[r2SCAN] AgHg2GaSe3S (space group Cm): G_H = 15.77 GPa, polycrystalline Young's modulus (Hill) = 43.03 GPa, energy of mixing ΔE_mix (reference states: AgHg2GaSe4 and AgHg2GaS4, both in space group I-42m) = 2.092 meV per atom, ν_VRH = 0.364, polycrystalline P-wave velocity = 3.322 km s⁻¹, transverse acoustic velocity v_T in polycrystalline form = 1.535 km s⁻¹